Within r²SCAN, Zn3LaCa2 in P4/mmm, No. 123 is found to have a net spin moment of 0.03 Bohr magnetons per atom.
VIn2LiCl5 in Cmc21, No. 36 was studied in HSE06, where its calculated bandgap equals 2.19 eV.
AuRu2Y5 in I4/mcm, No. 140 was studied in r²SCAN, where its plasma frequency ωp equals 2.26 eV, its Fermi velocity vF (rms) equals 2.53 ×10⁵ m/s, its bulk resistivity × electron mean free path equals 26.4 ×10⁻¹⁶ Ω m², its ħω_p,min equals 1.86 eV, its plasma frequency along the direction where it is highest equals 2.44 eV and its product of resistivity and electron mean free path along the most favourable axis equals 23.5 ×10⁻¹⁶ Ω m².
Within r²SCAN+rVV10, Na3Fe(NH3)(CN)5·7H2O in P-1, No. 2 is found to have an O–H nearest-neighbor distance of 0.97 angstrom, a N–H nearest-neighbor distance of 1.01 angstrom, a C–N nearest-neighbor distance of 1.17 angstrom, a Fe–C nearest-neighbor distance of 1.81 angstrom and a Na–O nearest-neighbor distance of 2.25 angstrom.
C14H14CdN4O4 in Iba2, No. 45 was studied in r²SCAN+rVV10, where its Cd-site Vzz equals -8.34 ×10²¹ V/m² and its EFG asymmetry parameter η at the Cd site equals 0.73.
Within r²SCAN, ordered Ba0.75Sr0.25 in P2/m, No. 10 is found to have an occupation n_5p per Ba atom of 6.0 and a Ba 5p-band center vs. EF (occupied states) of -14.68 eV.
GaCo2Hf2 in Immm, No. 71 was studied in r²SCAN, where its Hf 5d PDOS at EF (states/eV/Hf atom) equals 0.73, its Co 3d PDOS at EF (states/eV/Co atom) equals 0.44, its Ga 4s PDOS at EF (states/eV/Ga atom) equals 0.013 and its Ga 4p PDOS at EF (states/eV/Ga atom) equals 0.28.
Nb2Ti3B6 in Cmmm, No. 65 was studied in r²SCAN, where its mean Ti Bader volume equals 9.0 Å3, its mean Nb Bader volume equals 13.8 Å3 and its mean B Bader volume equals 9.8 Å3.